A Xe atom (no bond to the surface) of reacted XeF2 (split into Xe (with no bond to the surface) and 2 × F (on Ti)) on surface-hydroxylated anatase TiO2(001) (4.7 OH_t/nm²) (adsorbed at an areal density of 0.78/nm²) was studied in HSE06 ΔSCF on r2SCAN+rVV10 geometries (remark: not checked against measurements; the real surface's full reconstruction is left out; other products may be lower), where its ΔEB(Xe 3d5/2) relative to Xe bound to 2 F in XeF2(g) equals -4.72 eV.
A nearest-neighbor N_O–Nb_Hf pair in monoclinic hafnium dioxide in No. 14 (charge +1, spin 1/2, on the O site with 3 Hf at a mean 2.08 Å, about C1 symmetry, nucleus: Hf with 6 O at 2.02 to 2.25 Å and 1 N at 2.23 Å, 2.23 Å from the atom with the most spin) was studied in PBEsol on HSE06 geometries (remark: this charge is never the stable one), where its Voronoi atomic spin population ρ equals -0.005 electrons.
Within RPBE on rescaled r2SCAN geometries, I_i in IrSi (iridium monosilicide) in No. 62 (competing low-energy geometry, I_Si plus the kicked-out Si in an off-lattice position, I coordination: 6 Ir + 3 Si, d(I–nearest ideal Si site) = 0.13 Å) (remark: not checked against measurements; the lowest interstitial has a host atom off its site, which may take a high barrier to reach; the small cell strains the interstitial, raising its energy) is found to have an E − E_ref (no ZPE, ref. = most stable site in r2SCAN, with I adjacent to 6 Ir + 3 Si and host Si moved off-lattice) of 0.08 eV.
An O atom (of a hydroxyl; neighbours Ga at 1.87 Å (which has 4 O), Ga at 1.89 Å (5 O); H at 1.016 Å; 1.02 Å from the defect) at interstitial H (charge +1; as a hydroxyl; nearest metals Ga at 2.3 Å, Ga at 2.6 Å, In at 2.7 Å, Ga at 2.8 Å and In at 3.0 Å) in amorphous 1:2:1 indium-gallium-zinc oxide was studied in r2SCAN (remark: such values missed their lab check; a learned potential made the glass), where its ¹⁷O QCC (C_Q) equals 6.29 MHz and its ηQ equals 0.56.
Within binary-encounter-Bethe (BEB) theory on Hartree-Fock orbitals with an ωB97M-V threshold, gaseous Cu(hfac)2 (name: bis(hexafluoroacetylacetonato)copper) (remark: not checked against measurements) is found to have a peak electron-impact total ionization cross section (TICS) of 31.2 Å² and an energy of the electron-impact ionisation cross-section maximum of 117 eV.
Within rev-vdW-DF2, gaseous Cr(C15H22)(CO)3 (C15H22 has SMILES Cc1ccc2c(c1)C(C)(C)CCCC2C) (from the crystal with space group P212121, 4 formula units per primitive cell) is found to have a net dipole moment of 6.78 D and an average Cr–C bond length of 2.087 Å.
Within HISS, interstitial In atom in the vicinity of the a-Al2O3/a-InGa3Zn2O8 interface (5.7 Å into the amorphous InGa3Zn2O8 from interface 2, bonded to 6 O at charge +3, bonded to 1 In + 3 O at charge +1, Fermi level at the VBM of amorphous InGa3Zn2O8, against tetragonal In) (remark: one site in one model; not converged with the cell's size; a hybrid's energy for a metal is a doubtful reference; not checked against measurements) is found to have a defect formation energy in charge state +3 of -9.79 eV.
hydrogen diffusion toward the stepped Rh(211) surface from below (H_sub → H_ads between lowest-energy sites, starting depth ≤ 2.15 Å, weakest-bound of 7 adatoms per cell (9.9 nm⁻²), the rest coadsorbed) was studied in RPBE on rescaled rev-vdW-DF2 geometries (remark: not checked against measurements; the saddle leads to a state with another adatom moved), where its energy barrier for the entire pathway, neglecting zero-point vibrational energy equals 0.15 eV.
Within HSE06, Al on Sn's site next to Ta on Sn's site in rutile SnO2 in P42/mnm (in its lowest form at each charge) (remark: not checked against measurements) is found to have a lowest eigenvalue of the elastic dipole tensor in charge state 0 (positive for lattice expansion) of -18.4 eV, a P2 (q = 0), elastic dipole tensor eigenvalue with P1 ≤ P2 ≤ P3 (positive for expansion) of -13.7 eV and a maximum eigenvalue of the elastic dipole tensor Pij for q = 0 (positive = expansive) of -9.5 eV.
the reaction RuOF4* + H* → RuOF3* + HF* on Ru(0001) precovered with 11.8 H per nm² (in-plane cell area 1.02 nm²) was studied in harmonic transition-state theory on RPBE//rev-vdW-DF2 (remark: the barrier may be too low, as DFT didn't follow the whole path; DFT didn't follow the whole path; may be too fast, as any rise to the separated fragments isn't counted), where its base-10 logarithm of the per-site forward rate constant in s⁻¹ at 200 °C and unit coverages equals 6.3, its base-10 logarithm of the per-site forward rate constant in s⁻¹ at 300 °C and unit coverages equals 7.7 and its base-10 logarithm of the per-site forward rate constant in s⁻¹ at 400 °C and unit coverages equals 8.6.
Y_Zr in monoclinic zirconium oxide in No. 14 (charge +1, spin 1, about C1 symmetry, nucleus: Zr with 7 O at 2.09 to 2.17 Å, 2.17 Å from the atom with the most spin) was studied in r2SCAN on HSE06 geometries (remark: a lower, rearranged state exists; the isotropic part lacks core polarization; in a test radical the isotropic part was over 25% off the all-electron value), where its axial hyperfine parameter b of ⁹¹Zr (defined by A∥ = a + 2b) equals 0.19 MHz.
the cleavage of the Si–Ge bond by aqueous OH⁻ in the Si(GeH3)(SiH3)(OH)-GeH3 cluster model of SiGe (3 extra explicit H2O, [etchant] = 1 M, direct, adduct-free alternative to the lowest pathway found) was studied in PBE0-D3(BJ)/SMD//B3LYP-D4 (remark: this method missed its lab check; ωB97M-V's barriers for Ge and SiGe are far above those from measured etch rates), where its ΔG‡(25 °C, largest rise from reactants or any earlier minimum) equals 65.7 kJ mol⁻¹.